According to optB88-vdW//r2SCAN+rVV10, the reaction [C6H6N]* + MoCl5 → Cl* + [C6H6N]MoCl4* at a full inhibitor layer of aniline (bound by aniline → C6H6N* + ½ H2; 3.7 per nm²) on bare Cu(110) (1.08 nm² cell) (remark: not checked against measurements; a lower path may exist; an unconfirmed saddle) has a ΔETS (vs. separated reactants) of -0.45 eV.
At the transition-state theory on rev-vdW-DF2//r2SCAN+rVV10 level, tris(dimethylamino)silane adsorbed on a full inhibitor layer of butanethiol (bound by BuSH → C4H9S* + ½ H2; 5.7 per nm²), less one molecule per cell, on clean Ru(0001) surface (1.57 nm² supercell, gas pressure 10 Pa) (remark: not checked against measurements; with estimated vibrations) shows a log10(θ) at adsorption-desorption equilibrium for the intact molecule, 250 °C, reactions ignored of -10.1.
According to transition-state theory on r2SCAN+rVV10, the reaction [C7H5O2]* + HfCl4 → Cl* + [C7H5O2]HfCl3* at a full inhibitor layer of benzoic acid (bound by PhCOOH + OH* → C7H5O2* + H2O; 5.0 per nm²), less one molecule per cell, on amorphous HfO2 with 6.7 OH per nm² (1.19 nm² cell, gas at 10 Pa) (remark: not checked against measurements; an unconfirmed saddle; in the adsorbed product the ligand only bridges to the surface; one patch of a glass that a learned potential made; other bonds change too; the product can fall back, so it assumes a further step that takes 1 s; with estimated vibrations) has a log10 of the net rate per site in s⁻¹ at 150 °C, ignoring competing reactions of -10.3, a log10 of the net rate per site in s⁻¹ at 250 °C, ignoring competing reactions of -10.9 and a log10 of the net rate per site in s⁻¹ at 350 °C, ignoring competing reactions of -11.3.
According to transition-state theory on optB88-vdW//r2SCAN+rVV10, bis(1-dimethylamino-2-propoxo)nickel adsorbed on methylated amorphous SiO2 (a model of SiOCH), with 2.8 Si-CH3 and 1.4 OH per nm² (1.45 nm² cell, gas at 10 Pa) (remark: not checked against measurements; one patch of a glass that a learned potential made; the slab may have a lower form) has a log10(θ) at adsorption-desorption equilibrium for the intact molecule, 250 °C, reactions ignored of -0.6.
At the optB88-vdW//r2SCAN+rVV10 level, the reaction Ru(dmbd)(CO)3 → Ru(dmbd)(CO)2* + CO (Ru(dmbd)(CO)3 = tricarbonyl(2,3-dimethylbutadiene)ruthenium) on β-Si3N4(0001) (surface groups per nm²: 6.0 Si-H, 6.0 NH) (surface cell area 1.50 nm²) (remark: r2SCAN+rVV10 missed its lab check on barriers) shows an energy barrier with respect to the adsorbed state of 2.25 eV and a ΔETS (vs. separated reactants) of 1.49 eV.
According to transition-state theory on optB88-vdW//r2SCAN+rVV10, Si2Cl6 adsorbed on a full inhibitor layer of aniline (bound by aniline → C6H6N* + ½ H2; 4.5 per nm²) on bare TiN(100) (1.78 nm² cell, gas at 10 Pa) (remark: not checked against measurements; its electronic state is in doubt; with estimated vibrations) has a log10(θ) at adsorption-desorption equilibrium for the intact molecule, 400 °C, reactions ignored of -9.8.
According to transition-state theory on optB88-vdW//r2SCAN+rVV10, the reaction MoCl5 → MoCl4* + Cl* at a full inhibitor layer of acetylacetone (enol) (bound by Hacac + OH* → C5H7O2* + H2O; 3.1 per nm²), less one molecule per cell, on a-Ta2O5 with an OH site density of 4.7 sites/nm² (1.27 nm² supercell, gas pressure 10 Pa) (remark: not checked against measurements; a product has no bond to the surface, and might desorb; from a constrained structure, not a true saddle; one patch of a glass that a learned potential made; other bonds change too; the product can fall back, so it assumes a further step that takes 1 s; the reference layer relaxed to a lower form; the slab has a lower form; with estimated vibrations) has a log10 of the net rate per site in s⁻¹ at 400 °C, ignoring competing reactions of 1.2 and a log10 of the net rate per site in s⁻¹ at 550 °C, ignoring competing reactions of -1.5.
According to rev-vdW-DF2//r2SCAN+rVV10, the reaction N-H* + Si(nPr)(OMe)3 → N-Si(nPr)(OMe)2* + MeOH (Si(nPr)(OMe)3 = trimethoxy(propyl)silane) on AlN(0001) with 0.75 ML NH2 + 0.25 ML NH3 on the surface Al atoms (surface cell area 1.00 nm²) (remark: r2SCAN+rVV10 missed its lab check on barriers; a higher saddle may lie on the way; an unconfirmed saddle; the polar slab has an unscreened field) has an energy barrier with respect to the adsorbed state of 2.01 eV and a ΔETS (vs. separated reactants) of 1.29 eV.
According to transition-state theory on HSE06-D3(BJ)//r2SCAN+rVV10, MoO2Cl2 adsorbed on a full inhibitor layer of octylphosphonic acid (bound by OctPO3H2 → OctPO3H2*; 4.5 per nm²) on a-Al2O3 with an OH site density of 7.2 sites/nm² (1.11 nm² supercell, gas pressure 10 Pa) (remark: not checked against measurements; one patch of a glass that a learned potential made; the reference layer relaxed to a lower form; the slab has a lower form; with estimated vibrations) has a log10(θ) at adsorption-desorption equilibrium for the intact molecule, 400 °C, reactions ignored of -9.6.
At the transition-state theory on rev-vdW-DF2//r2SCAN+rVV10 level, the reaction [C4H9O3P]H* + MoCl5 → [C4H9O3P]MoCl4* + HCl at a full inhibitor layer of butylphosphonic acid (bound by BuPO3H2 → PC4H10O3* + ½ H2; 4.8 per nm²) on bare Pt(111) (1.67 nm² cell, gas at 10 Pa) (remark: not checked against measurements; from a constrained structure, not a true saddle; the products lie above the transition state; with estimated vibrations) shows an Arrhenius Ea of the reaction from the adsorbed state at 400 °C of 0.64 eV, a log10 k_fwd (k_fwd in s⁻¹, adsorbed reactant) at 400 °C of 8.4 and a log10 of the reactive sticking probability at 400 °C of -6.4.
At the transition-state theory on rev-vdW-DF2//r2SCAN+rVV10 level, the reaction SiH2(NEt2)2 → SiH2(NEt2)* + NEt2* (SiH2(NEt2)2 = bis(diethylamino)silane) at a full inhibitor layer of aniline (bound by aniline → C6H6N* + ½ H2; 2.7 per nm²) on clean W(110) surface (1.48 nm² supercell, gas pressure 10 Pa) (remark: not checked against measurements; the inhibitors move aside, over an unknown barrier; with estimated vibrations) shows a log10 k_fwd (k_fwd in s⁻¹, adsorbed reactant) at 250 °C of -11.2.
According to transition-state theory on r2SCAN+rVV10, the reaction Si-H* + GeCl4 → Si-Cl* + GeHCl3 on H-covered Si0.5Ge0.5(100)-(2×1) in which both atoms of every dimer carry one H each (1.22 nm² supercell, gas pressure 10 Pa) (remark: this method missed its lab check on sticking probabilities; one random arrangement of the alloy; with estimated vibrations) has a log10 of the net rate per site in s⁻¹ at 150 °C, ignoring competing reactions of -11.5, a log10 of the net rate per site in s⁻¹ at 250 °C, ignoring competing reactions of -9.2, a log10 of the net rate per site in s⁻¹ at 350 °C, ignoring competing reactions of -7.6 and a log10 of the net rate per site in s⁻¹ at 450 °C, ignoring competing reactions of -6.4.